At the LAK on r2SCAN geometries level, an O atom (bonded to 2 Ga and 1 Zn; 2.78 Å from the defect) at interstitial H (charge -1; as H on metal; nearest metals Zn at 1.7 Å, Zn at 1.8 Å, Ga at 3.3 Å, In at 3.5 Å and In at 3.6 Å) in amorphous InGaZnO4 of low density (5.24 g/cm³) (remark: such values missed their lab check; a learned potential made the glass; usually not the lowest form at this charge; includes a lasting rearrangement of the glass) shows a ¹⁷O quadrupolar coupling constant C_Q of 4.56 MHz.